compound & space group & case & functional & remark & result \\
\hline
a-InGaZnO (In:Ga:Zn = 1:3:2) & - & O atom (bonded to 1 In and 2 Ga at 1.85 to 2.08 Å), melt-quench model no. 2, without defects & HSE06 on r2SCAN geometries & such values missed their lab check; a learned potential made the glass & oxygen-17 quadrupolar coupling C_Q 5.15 MHz \\
SiCl$_{3}$SiHCl + Cl⁻ channel of DEA to gaseous Si$_{2}$HCl$_{5}$ & - & parent molecule: pentachlorodisilane & r2SCAN-D4//ωB97X-D3(BJ) & not checked against measurements & thermochemical threshold E$_{th}$(0 K) 0.91 eV \\
β-Ga$_{2}$O$_{3}$ (010), clean surface & - & reaction GaCl3(CO)* + CO(g) → GaCl3(CO)2* at a top Ga atom (originally bonded to 3 O), 1.37 nm² surface cell & ωB97M-V//r2SCAN+rVV10 & not checked against measurements; a state may be metastable; the surface is metastable, as it has a lower form & energy of reaction for ligand uptake -0.32 eV \\
the reaction CH3C* → CH3* + C* on N-terminated ε-TaN(10-11) & - & - & rev-vdW-DF2 & not checked against measurements & energy of reaction with all species adsorbed separately 0.65 eV \\
a-InGaZnO (In:Ga:Zn = 3:1:2) & - & In atom (bonded to 4 O and 1 H; to 5 O without the defect; 1.83 Å from the defect) at interstitial H (charge -1; as H on metal; nearest metals Ga at 1.8 Å, In at 1.8 Å, Zn at 2.9 Å, In at 3.0 Å and In at 3.3 Å) & r2SCAN meta-GGA & not checked against measurements; a learned potential made the glass; usually not the lowest form at this charge; without the cell's charged background, about 0.2 eV higher per unit of positive charge; with the core hole its sign may differ & initial-state indium 1s core-electron binding energy minus its mean value in the film without defects -0.01 eV; In 1s binding energy shift in the initial-state approximation, relative to the same atom without the defect -0.09 eV \\
non-crystalline SiO$_{2}$ carrying 4.1 OH per nm² of surface & - & F atom (bonded to Ta; F-Ta 1.87 Å; one of 4 alike) of intact adsorbed TaF5, coverage 0.69 × 10¹⁴ cm⁻² & PBEsol ΔSCF on r2SCAN+rVV10 geometries & not checked against measurements; one small patch, and a learned potential made the glass; the surface is metastable, as it has a lower form & ΔE$_{b}$(F 1s) relative to the Ta-bound F site in an isolated TaF$_{5}$ molecule (1.84 Å from its non-H neighbor) -1.99 eV \\
fluorinated (-111) surface of monoclinic HfO$_{2}$ with 18.3 F atoms per nm² & - & ligand transfer F* + BCl3 → Cl* + BFCl2, which hands Cl to a top Hf atom (originally bonded to 5 F and 3 O), 1.31 nm² surface cell & r2SCAN+rVV10 & this method missed its lab check on barriers; a lower path may exist; a surface atom is also pulled from its site; the product has a lower form; the starting site has a lower form; the surface is metastable, as it has a lower form & overall barrier including desorption (largest rise from any state to a later one) 1.00 eV \\
N on O's site in amorphous InGaZnO4 (cooled at 3 K/ps) & - & at an O site originally bonded to Zn at 1.96 Å, Ga at 2.02 Å, In at 2.19 Å, In at 2.26 Å & HSE06 hybrid DFT & a learned potential made the glass; not checked against measurements, and a related check on crystals missed; a single hole may be bound too weakly; one site in one model & donor level (+1/0) below E$_{c}$ 0.71 eV; acceptor level (0/-1) below E$_{c}$ 1.16 eV; donor level (+1/0) above E$_{v}$ 1.78 eV; acceptor level (0/-1) above E$_{v}$ 1.33 eV \\
Cl-adsorbed GaAs(110) (θ = 4.4 Cl/nm², initially adsorbate-free surface) & - & 1.35 nm² surface cell & rev-vdW-DF2//r2SCAN+rVV10 & a rebuilt layer, which a real surface needn't reach; r2SCAN+rVV10 missed its lab check on level shifts & change in the vacuum level from the unmodified surface, with potentials aligned deep in the slab 0.83 eV \\
product complex of the gas-phase protolysis Ir(MeCp)(chd) + N2H4 → Ir(NH2NH)(chd) + MeCpH & - & singlet; MeCpH: 1-methylcyclopentadiene, chd: 1,3-cyclohexadiene & ωB97X-D3(BJ) & - & Ir-C internuclear distance for the bond broken in going from reactants to products 2.18 Å; Mayer bond order of the Ir–C bond broken in the reaction 1.21; H-N internuclear distance for the bond broken in going from reactants to products 2.42 Å; Mayer bond order of the H–N bond broken in the reaction 0.00; Ir-N internuclear distance for the bond formed in going from reactants to products 2.07 Å; Ir–N Mayer BO (bond made in the reaction) 1.18 \\
wurtzite aluminum nitride & - & H$_\text{i}$-v$_\text{N}$ pair, charge -1, spin 1/2, about C1 symmetry, nucleus: Al with 1 H at 1.65 Å and 3 N at 1.94 to 1.96 Å, 3.08 Å from the atom with the most spin, mean of 2 alike & r2SCAN on HSE06 geometries & - & ²⁷Al quadrupolar coupling constant 8.23 MHz; ∫(ρ↑ − ρ↓) dV over the atom's Voronoi cell 0.118 electrons \\
amorphous HfO2 on amorphous InGaZn4O7 & - & O atom (bonded to 1 Zn at 1.96 Å and 2 Hf at 2.05 to 2.24 Å; 0.1 Å into the amorphous InGaZn4O7 from the interface) in a stack & HSE06 ΔSCF & atoms' shifts narrowly missed their lab check; one small model of the interface & ΔE$_{B}$(O 1s) referenced to the average line position inside the a-InGaZn$_{4}$O$_{7}$ layer -0.75 eV \\
amorphous Al2O3 with 7.2 OH per nm² & - & reaction [C4H4N]* + MoCl5 → Cl* + [C4H4N]MoCl4 at a full inhibitor layer of pyrrole (bound by pyrrole + OH* → C4H4N* + H2O; 2.7 per nm²), 1.11 nm² cell & rev-vdW-DF2//r2SCAN+rVV10 & not checked against measurements; one patch of a glass that a learned potential made; the slab has a lower form & reaction energy before product desorption, relative to the separated reactants 0.15 eV; overall reaction energy, separated reactants to separated products 0.24 eV \\
TaPt$_{3}$ & No. 11 & r²SCAN geometry, a < b < c setting & r2SCAN + Boltzmann transport with a constant mean free path & not checked against measurements & three-axis average of the transverse orbital MR at a field-mean free path product of 100 T nm 1.7 %; three-axis average of the transverse orbital MR at a field-mean free path product of 1000 T nm 47 %; three-axis-averaged longitudinal orbital magnetoresistance at Bλ = 100 T·nm 0.78 %; three-axis-averaged longitudinal orbital magnetoresistance at Bλ = 1000 T·nm 19 % \\
CH$_{2}$NCH adsorbed on the Si-terminated (112) surface of tetragonal WSi$_{2}$ & - & - & rev-vdW-DF2 & - & Bader net charge Q$_{ads}$ -1.61 e; ΔWF on adsorption, 1.24 nm² per adsorbate -0.58 eV; ω$_{max}$ of the adsorbate (harmonic) 3017 1/cm \\
substitutional In at a lattice site 4.5 Å below the stepped Rh(211) surface & - & - & r2SCAN+rVV10 on rescaled rev-vdW-DF2 geometries & the same calculation in rev-vdW-DF2 missed its lab check on pure metals; the slab may have a lower magnetic state & ΔE for host + InH$_{3}$(g) → host with In in place of one Rh + 3/2 H$_{2}$(g) + Rh(s) -2.28 eV \\
SiFCl$_{2}$ + H⁻ channel of DEA to gaseous SiHFCl$_{2}$ & - & - & B2GP-PLYP-D3(BJ)//ωB97X-D3(BJ) & not checked against measurements & thermochemical threshold E$_{th}$(0 K) 3.42 eV \\
SiO2 on the polar faces of 4H-SiC (model 4) & - & C atom (bonded to 1 C at 1.64 Å and 3 Si at 1.92 to 1.94 Å; 2.1 Å from the defect's centre; 1.3 Å into the 4H-SiC from the interface at the Si face (0001) of 4H-SiC) at a C dangling bond (backed by three C, a C on a Si site of the top layer) with added Cl (charge 0; at the interface at the Si face (0001) of 4H-SiC) in a stack & r2SCAN ΔSCF on HSE06 geometries & atoms' shifts narrowly missed their lab check; one small model of the interface & XPS binding-energy shift of C 1s from the same atom's defect-free value 0.16 eV \\
SiBr3I adsorbed on Si-terminated tetragonal MoSi2(112) & - & - & rev-vdW-DF2 & an adsorbate has partly split & ZPE change on adsorption -0.02 eV; Bader net charge Q$_{ads}$ -1.02 e; ΔWF on adsorption, 1.24 nm² per adsorbate 0.79 eV; ω$_{max}$ of the adsorbate (harmonic) 354 1/cm \\
gas-phase reaction AlF3(thf) → AlF3 + THF & - & thf: tetrahydrofuran & a collision-limit estimate on PBE0-D3(BJ) & not checked against measurements & upper-bound log10 k(p→∞) at 200 °C, with k in s⁻¹ 0.4; upper-bound log10 k(p→∞) at 300 °C, with k in s⁻¹ 3.4; upper-bound log10 k(p→∞) at 400 °C, with k in s⁻¹ 5.5 \\
diamond cubic Si & Fd-3m & Al on Si's site next to interstitial O, charge 0, spin 1/2, about Cs symmetry, nucleus: Al with 1 O at 1.69 Å and 3 Si at 2.39 to 2.55 Å, part of the defect, 2.55 Å from the atom with the most spin & PBEsol on HSE06 geometries & this charge is never the stable one; probably depends on the cell's size; sensitive to the k-mesh & ²⁷Al quadrupolar coupling constant 11.6 MHz; ∫(ρ↑ − ρ↓) dV over the atom's Voronoi cell 0.066 electrons \\
C5H5 adsorbed on Ru(10-15) & - & surface cell area 1.35 nm² & r2SCAN+rVV10//rev-vdW-DF2 & not checked against measurements; lies above a mixture of thinner and denser layers in rev-vdW-DF2 & mean energy of formation per adsorbate from CH$_{4}$(g) and H$_{2}$(g) at 3.7 per nm² 4.65 eV \\
ScRu$_{3}$C & No. 221 & - & RPBE & not checked against measurements & squared Drude plasma energy 16.2 eV² \\
the aqueous conversion of [Co(NH3)2(OH)(H2O)3]⁺ (octahedral, quartet) to [Co(NH3)2(OH)(H2O)2]⁺ (trigonal bipyramidal, quartet) & - & balanced by liquid water & PBE0-D3(BJ)/SMD//B3LYP-D4 with no outer waters & not checked against measurements & ΔG°(25 °C) -11.6 kJ mol⁻¹ \\